DFT results

r²SCAN gives the (011) surface of Al5O6(BO3) [Cmc21] (remark: may be polar) a surface energy of 1.64 J/m2.
r²SCAN gives the (22-1) ScNaSi2O6 surface [C2/c] a surface energy of 1.21 J/m2.
r²SCAN predicts that the (001) Ni14FeTi surface [P4/mmm] has a surface energy of 2.50 J/m2.
r²SCAN predicts that the (110) surface of CeRh2B2C [I4/mmm] has a surface energy of 1.87 J/m2.
r²SCAN gives the (110) Ga11Fe4Mn9 surface [Cmmm] a surface energy of 1.32 J/m2.
r²SCAN gives the (131) surface of MnGaB [Cmcm] a surface energy of 1.27 J/m2.
r²SCAN predicts that the (110) CsCl-type titanium aluminide surface has a surface energy of 1.67 J/m2.
r²SCAN gives the (110) Rb4As2S5 surface [Cm] a surface energy of 0.19 J/m2.
r2SCAN+rVV10 predicts that the (11-20) Zn5TeSe4 surface [R3m] has a surface energy of 0.48 J/m2.
r2SCAN+rVV10 predicts that the (20-1) Cd5OS4 surface [P21] has a surface energy of 0.59 J/m2.
r²SCAN predicts that the (11-23) surface of Cu3ScSe3 [R-3] has a surface energy of 0.32 J/m2.
r²SCAN predicts that the (11-23) BaGe7P12 surface [R-3] (remark: perhaps lowered by a distortion) has a surface energy of 0.03 J/m2.
r²SCAN predicts that the (112) tetragonal ruthenium sesquisilicide surface has a surface energy of 2.11 J/m2.
r²SCAN predicts that the (100) Ga2Mn5Si surface [I4/mmm] has a surface energy of 1.55 J/m2.
r²SCAN predicts that the (131) surface of Mn2RuAl3 [Pmma] has a surface energy of 1.83 J/m2.
r²SCAN predicts that the (001) surface of Ti2SnO6 [C2/m] has a surface energy of 0.95 J/m2.
r²SCAN predicts that the (51-2) Pd3RaP2 surface [C2/m] has a surface energy of 0.67 J/m2.
r²SCAN predicts that the (015) surface of Y2Ni2Ga7Ge [Amm2] (no spin) has a surface energy of 1.14 J/m2.
r²SCAN predicts that the (101) Pd21Mn11 surface [P4/mmm] has a surface energy of 1.73 J/m2.
r²SCAN predicts that the (110) In2ZnGeN4 surface [I-42m] has a surface energy of 1.66 J/m2.
r2SCAN+rVV10 gives the (210) surface of potassium pentafluorobismuthate(III) [Pnma] a surface energy of 0.33 J/m2.
r²SCAN gives the (221) Au3NaO4 surface [Pm-3n] a surface energy of 0.71 J/m2.
r²SCAN predicts that the (110) surface of Au7ZnAl2 [I4/mmm] (remark: perhaps lowered by a distortion) has a surface energy of 0.80 J/m2.
r2SCAN+D4 predicts that the (110) surface of dimorphite (tetraarsenic trisulfide) [Pnma] has a surface energy of 0.15 J/m2.